DFT results

According to DFT-HSE06, a neutral Ga monovacancy in ScGaN2 (#166) (supercell of 28 atoms) (remark: doubtful) has a net spin magnetization integrated over the cell of 3 μB.
According to DFT-r2SCAN, Zr substituting for Sr in C14 SrMg2 (with 25% zirconium) has a DOS within ~0.4 eV of EF of 0.832 states/eV per atom.
At the DFT-PBEsol level, Ga4AlSb5 (#44) (remark: without LO-TO splitting) shows a highest optical phonon frequency at Γ of 315 cm-1.
At the DFT-PBEsol level, the (111) surface of L12 MnPt3 (Pm-3m) (11.2 Å film) shows a magnetization M of 1.10 μB per atom.
According to DFT-PBEsol, Sb substituting for Se (next to 2 Mo and 1 W) in a sheet of W2MoS4Se2 (1/6 substitution) has a unit-cell parameter a of 3.185 Å, a b-axis lattice constant of 16.54 Å, a thickness d from the bottommost to the topmost atom of 3.658 Å, a mean dopant–neighbour distance over the 3 closest atoms of 2.774 Å and a relative change in area per atom of -0.058 %.
According to DFT-PBE, the (100) surface of SrCaTi2O6 (I-42m) (5.4 Å film) has an EA of 2.31 eV.
At the PBE+D3(BJ) level, a sheet of TaS2 (R-3m) (1 layer) shows a DOS within ~0.2 eV of EF of 0.492 states/eV per atom.
According to HSE06@PBE, a 2D sheet of SnPtS4 (#12) (1-layer-thick film) has a computed energy gap of 2.07 eV.
According to DFT-PBE, the (100) face of Ga4AlP5 (#119) (t_film = 7.8 Å) has an E_vac − E_VBM of 5.45 eV.
At the DFT-PBE level, the (010) surface of PdNiGe2 (P21/m) (7.1 Å film) shows a DOS within ~0.2 eV of EF of 0.461 states/eV per atom.
At the DFT-PBE level, Sb substituting for Te in Cd3SeTe2 (#44) (with 25% antimony) shows a computed energy gap between occupied and unoccupied states of 0.000 eV.
At the DFT-r2SCAN level, a 2D sheet of boron antimonide shows an EA of 4.20 eV.
According to rigid-ion Morse (force field), the (100) surface of ScAlO3 (C2/m) (12.5 Å film) has a surface formation energy of 1.00 J m-2.
At the MACE-MPA-0 (machine-learned potential) level, SiGe (Iba2) shows a formation energy per atom of 0.16 eV/atom.
At the DFT-PBE level, Cs2KScV2O8 (#156) shows a formation energy per atom of -2.57 eV/atom.
According to DFT-PBE, S substituting for Br in a sheet of Hf2N2IBr (1/4 substitution) has an energy of substitution of 1.61 eV.
According to DFT-PBE, the (100) face of WMoSi4 (#12) (t_film = 3.9 Å) has a DOS within ~0.2 eV of EF of 1.159 states/eV per atom.
At the DFT-PBEsol level, the (11-20) surface of hexagonal CsMgCl3 (P63/mmc) (11.2 Å film) shows an E_vac − E_VBM of 6.62 eV.
At the DFT-PBE level, Ga substituting for Cd (site 4 of 4) in Cd4Zn4Se3Te5 (#6) (with 25% gallium) shows a computed energy gap between occupied and unoccupied states of 0.000 eV.
At the DFT-PBE level, the (001) face of NbW2Si6 (#69) (t_film = 6.8 Å) shows a DOS within ~0.2 eV of EF of 0.618 states/eV per atom.
At the DFT (LDA) level, Cs3KAg2SbBi (Pm) (remark: doubtful: it includes the strain energy of another functional's geometry) shows a formation energy referenced to the Amm2 phases of K4Ag2SbBi and Cs4Ag2SbBi of 7.418 meV per atom.
At the HSE06@PBE level, Li2ClBr (#123) shows a computed energy gap of 6.64 eV.
At the DFT-PBE level, Ba3CdO4 (#221) shows a formation energy per atom of -2.01 eV/atom.
At the PW91 level, the (010) face of W3Ge2Si4 (#12) (t_film = 6.9 Å) shows a DOS within ~0.2 eV of EF of 0.655 states/eV per atom.